Calculated properties

| Compound | Space group | Case | Method | Remark | Ideal shear strength (ISS) taken as the first peak in true stress [GPa] | Critical engineering shear strain at the stress peak [%] | Relative change in theoretical shear strength compared with the undoped material [%] |
|---|---|---|---|---|---|---|---|
| InP | F-43m | ordered substitutional alloy with Bi occupying 1/8 of the P sites, neutral In8P7Bi supercell, space group F-43m, (111)[11-2] shear, all other stress components relaxed | r2SCAN | not checked against measurements; earlier instabilities weren't tested | 3.47 | 26.2 | -27.1 |